Computed values

GeSb2SeTe3 (R3m, #160) / rVV10 / calculated band gap E_g 0.19 eV
Sr2CoGaO5 (Fmmm) / r2SCAN meta-GGA / maximum spin magnetic moment on a single atom 2.890 μ_B